First-principles data

CrAgSeTe [R3m, No. 160] / PET-OMat-S (machine-learned potential) / heat of formation -0.2 eV atom⁻¹